DFT results

| Compound | Symmetry | Theory | Average formation energy E_f for a vacancy set [eV] |
|---|---|---|---|
| Co3 Ru1 | Fm-3m, cubic | r²SCAN | 1.44 |
| Ge2 Pt3 | Cmcm, orthorhombic | r²SCAN | 0.56 |